Computed values

RPBE//r²SCAN+rVV10 gives the reaction PHC(CH3)3* → PH* + H* + CH2C(CH3)2(g) (β-hydride elimination; the group's β H atom goes to a surface As atom that is three or more bonds from its site) at two bonded surface atoms (Ga-PHC(CH3)3 and As-H) on GaAs (110) surface, otherwise clean (surface cell area 1.35 nm²) (remark: not checked against measurements) an energy of reaction to the separated products of 1.43 eV, a ΔE(ads. products), pre-desorption reaction energy of 1.59 eV and an E_des of the gaseous product of -0.16 eV. r²SCAN+rVV10 on rev-vdW-DF2 geometries gives an ordered monolayer of the alkyne C20H38 (R-C≡CH → RCC* + ½ H2, R = octadecyl) on bare Pt(111) (remark: not checked against measurements; a small difference, which magnifies errors; at one density or more, includes a rearrangement of the surface) a reaction energy per additional molecule as coverage goes from 3.75 to 4.28 nm⁻² (negative if favourable) of -2.7 eV and a reaction energy per additional molecule as coverage goes from 4.28 to 5.00 nm⁻² (negative if favourable) of -3.0 eV. PBEsol on r²SCAN geometries predicts that a single interstitial Rh atom in a-SiBCN:H with 8% H (EF = Eg/2 above the VBM) (remark: not checked against measurements; the glass is a bond-switching model; no lower charge was tried; the guest binds to a flaw of the glass in some cells) has a thermodynamically stable charge state of -1 e. rev-vdW-DF2//r²SCAN+rVV10 predicts that the reaction Cu* + Cl* + Hdmae(g) → Cu(dmae)* + HCl(g) (dmae = 2-dimethylaminoethoxide) at a top Cu atom (originally bonded to 3 Cl) on CuCl(110) (surface unit cell of 1.60 nm²) (remark: not checked against measurements; the whole slab distorted, so it may not be the real surface) has a reaction energy of the ligand's uptake of 0.24 eV. r²SCAN on HSE06 geometries predicts that Na_Zn–V_O in wurtzite zinc oxide (P63mc, hexagonal) (charge 0, spin 1/2, about Cs symmetry, nucleus: O with 4 Zn at 1.93 to 1.99 Å, 1.93 Å from the atom with the most spin, mean of 2 alike) (remark: this charge is never the stable one; in a test radical the isotropic part was over 25% off the all-electron value) has a ¹⁷O hyperfine coupling (Axx + Ayy + Azz)/3 of -22.8 MHz and an axial component of the ¹⁷O hyperfine tensor, (A∥ − A_iso)/2 of -5.29 MHz. DFT-r2SCAN gives TiAl (titanium aluminide) (P4/mmm, tetragonal) (L1_0 phase, triaxial tension with equal principal stresses) (remark: run without spin, though a magnetic state lies lower at the highest stress) a separation of the titanium–aluminum neighbours most extended by the load under a mean linear strain of 0% of 2.842 Å, a separation of the titanium–aluminum neighbours most extended by the load under a mean linear strain of 0.8% of 2.865 Å, a separation of the titanium–aluminum neighbours most extended by the load under a mean linear strain of 2% of 2.899 Å, a separation of the titanium–aluminum neighbours most extended by the load under a mean linear strain of 4% of 2.957 Å, a separation of the titanium–aluminum neighbours most extended by the load under a mean linear strain of 6% of 3.014 Å and a separation of the titanium–aluminum neighbours most extended by the load under a mean linear strain of 8% of 3.072 Å. PBE0-D3(BJ)//ωB97X-D3(BJ) predicts that the gas-phase reaction Mo(CH2CHCH2)Cp(CO)2 + SiH(CH3)3 → MoHCp(CO)2 + Si(CH2CHCH2)(CH3)3 (remark: not checked against measurements) has a molar reaction enthalpy ΔrH at T = 298 K of 143.6 kJ mol⁻¹. DFT-HSE06 predicts that a vacancy of In next to a vacancy of O in bixbyite In2O3 (Ia-3) (on the In site with 6 O neighbours at a mean 2.19 Å, net spin 1 μB at charge +2 and 0 μB at charge +1) (remark: one charge is never the lowest (negative U); a lower electronic state was found; such energies were too low in their lab check) has a vertical optical ionization energy, electron to the conduction band, initial charge state +1 of 2.40 eV. PBEsol on r²SCAN geometries predicts that rhodium diffusion by exchange with a vacancy in NbN (niobium nitride) (P-6m2, hexagonal) (substitutional on the N site, paired with a N vacancy, chemical potentials limited by the elemental phases or spontaneous vacancy formation, competing compounds neglected) (remark: the same calculation in r2SCAN missed its lab check; an upper bound; diffusion in real samples may be far faster) has a Q with thermal equilibrium vacancies (Nb-rich limit) of 4.25 eV and a Q with thermal equilibrium vacancies (N-rich limit) of 6.91 eV. DFT-r2SCAN predicts that an O atom (bonded to 3 In and 1 Zn; 3.25 Å from the defect) at interstitial H (charge +1; as a hydroxyl; nearest metals Ga at 2.4 Å, Zn at 2.7 Å, In at 2.7 Å, Ga at 2.8 Å and In at 3.2 Å) in amorphous In-Ga-Zn oxide (In:Ga:Zn = 3:2:1) (remark: such values missed their lab check; a learned potential made the glass; the sign means little, as η is near 1) has a ¹⁷O C_Q of -2.39 MHz and a quadrupolar asymmetry of 0.91. ωB97M-V/SMD//B3LYP-D4 with 12 explicit outer waters gives aqueous-phase [Rh(C2H8N2)(H2O)4]3+ (octahedral, singlet, ligand bound by 2 amine N; ligand, in any protonation state: ethylenediamine) a total charge on the outer waters from IAO population analysis of 0.69 e. RPBE on r²SCAN geometries gives Fe_N in AlTi2N (P63/mmc, hexagonal) (remark: not checked against measurements) an E_sol(Fe) vs. bulk Fe and N2 of 6.66 eV.